DFT results

CdZnAsI in R3m; HSE06 hybrid DFT; calculated minimum direct energy gap: 0.524 eV
TiSeS in P3m1; r2SCAN+D3(BJ) (remark: doubtful); electronic DOS in a window of about ±0.2 eV centered on the Fermi energy: 0.136 states/eV per atom
Cs2InBiBrCl5 in I4mm, uniaxial strain ∥ [001]: -0.75%; DFT (PBE); lattice parameter along the a axis: 8.125 angstrom; c: 11.74 angstrom; density: 3.629 g/cm3; average nearest-neighbor distance: 2.984 angstrom; minimum first-shell distance around Bi: 2.735 angstrom; distance from bismuth to the furthest atom in its first coordination sphere: 2.886 angstrom
Mn5Pt2Pd3 in P2/m; DFT (PBE); electronic DOS in a window of about ±0.2 eV centered on the Fermi energy: 0.412 states/eV per atom; spin polarization ratio near the Fermi energy: -35.97 %; largest local magnetic moment (spin contribution): 3.936 μ_B
Dy2Fe2AlGe4 in Cmce; DFT (PBE) (remark: 4f levels left out); calculated band gap on the k-point mesh, which may exceed the true gap (0 if below 0.1 eV): 0.00 eV
WC-type niobium mononitride, -1.5% equibiaxial strain in (0001); DFT (PBEsol); electronic DOS in a window of about ±0.2 eV centered on the Fermi energy: 0.109 states/eV per atom; energy difference ΔE with respect to the unstrained lattice: 12.11 meV atom⁻¹; average of the two in-plane principal stresses (tension taken as positive): -12.20 GPa
RbBi2 in Fd-3m, +2% equibiaxial strain in (001); DFT (PBEsol) (remark: doubtful: the k-mesh, or the interpolation on it, may be too coarse); electronic DOS in a window of about ±0.2 eV centered on the Fermi energy: 0.653 states/eV per atom
ordered CsCl0.5Br0.5 in P4mm; PET-OMAD-S (machine-learned potential); bulk elastic modulus: 17 GPa
In5NSb4 in R3m; PW91; electronic DOS in a window of about ±0.2 eV centered on the Fermi energy: 0.186 states/eV per atom
YScTa2O8 in P2, +0.5% biaxial strain in the (001) plane; DFT (PBEsol); volume per atom: 12 Å³ per atom
GeSSe in P3m1; r2SCAN+rVV10; electronic DOS in a window of about ±0.4 eV centered on the Fermi energy: 0.152 states/eV per atom
TiTaCu6 in Pmm2, under +1.2% shear between [100] and [001]; DFT (PBEsol); electronic DOS in a window of about ±0.2 eV centered on the Fermi energy: 0.480 states/eV per atom; energy difference ΔE with respect to the unstrained lattice: 0.257 meV atom⁻¹; shear stress component: 0.529 GPa
La3Ag3Si2Ge in P-6; DFT-LDA (remark: doubtful); electronic DOS in a window of about ±0.2 eV centered on the Fermi energy: 0.174 states/eV per atom
HfNbSi4 in F222; PET-OMAD-S (machine-learned potential) (remark: without LO-TO splitting); highest Γ-point phonon frequency: 385 1/cm
Ge2BiSbS5 in Cm, uniaxial strain ∥ [001]: -1.5%; HSE06@PBE; calculated minimum direct energy gap: 0.744 eV
KInF4 in I-4m2; r2SCAN meta-GGA; calculated energy gap: 4.8 eV
AlInGa2O6 in P-3m1, +0.75% biaxial strain in the (10-10) plane; DFT (PBE) (remark: doubtful); harmonic average of the effective mass of holes over crystal directions: 1.623 m₀
Mg2CoV2O8 in Cmce; r2SCAN meta-GGA; net magnetic moment μ: 0.2 Bohr magnetons per atom
FePtNi in I4mm; DFT (PBEsol) (remark: doubtful); electronic DOS in a window of about ±0.2 eV centered on the Fermi energy: 0.675 states/eV per atom; spin polarization ratio near the Fermi energy: -51.19 %
CdZn2Sn in F-43m; DFT (PBEsol); Fermi velocity averaged over the Fermi surface: 10.76 10⁵ m/s
Mg3ZnO4 in P4/mmm, -1.5% uniaxial strain along [001]; PET-OMAD-S (machine-learned potential); energy difference ΔE with respect to the unstrained lattice: 1.618 meV atom⁻¹; uniaxial stress σ (positive in tension): -3.707 GPa
Pt2Bi2Te5 in P-3m1; DFT-LDA (remark: without LO-TO splitting); highest Γ-point phonon frequency: 165 1/cm
HfWO4 in Pmn21, +2.4% biaxial strain in the (001) plane; DFT (PBE); volume per atom: 12 Å³ per atom
KBeN in Cmce; DFT (PBEsol) (remark: doubtful); harmonic average of the effective mass of holes over crystal directions: 1.144 m₀
InBSb2 in P3m1; LAK (remark: doubtful: it includes the strain energy of another functional's geometry); formation energy per atom: 0.4 eV/atom
ordered Cd2PbSe0.5S2.5 in P3m1; DFT (PBEsol); wavenumber of the lowest-lying optical phonon at the Brillouin zone centre (negative if imaginary): -25.40 1/cm
Al4B4N4As3P in P-6m2, (0001)-plane biaxial strain: +4.5%, cell clamped out of plane; r2SCAN+D3(BJ)-ATM; energy difference ΔE with respect to the unstrained lattice: 98.12 meV atom⁻¹; average of the two in-plane principal stresses (tension taken as positive): 20.09 GPa
Cd3Zn4O7 in Imm2; SevenNet-0 (machine-learned potential); wavenumber of the lowest-lying optical phonon at the Brillouin zone centre (negative if imaginary): 40.80 1/cm
Co3NiSi8 in Pmmm, uniaxial ε_[100] = +4.5%, ε⊥ = 0; PET-OMat-S (machine-learned potential); energy difference ΔE with respect to the unstrained lattice: 17.48 meV atom⁻¹; uniaxial stress σ (positive in tension): 9.820 GPa
B2 ErZn; DFT (PBEsol) (remark: not the ground state); electronic DOS in a window of about ±0.2 eV centered on the Fermi energy: 2.349 states/eV per atom; Fermi velocity averaged over the Fermi surface: 1.238 10⁵ m/s; spin polarization ratio near the Fermi energy: -74.92 %; G_VRH: 34.31 GPa; Hill Young's modulus EH: 85.26 GPa; C11: 81.18 GPa
ordered In0.25Ga0.75Te0.375Se0.625 in P3m1, under +2.4% shear between [1-100] and [0001]; HSE06@PBE; calculated minimum direct energy gap: 1.054 eV
Ca2ZrPbO6 in P4/mmm; TPSS; formation energy per atom: -2.4 eV/atom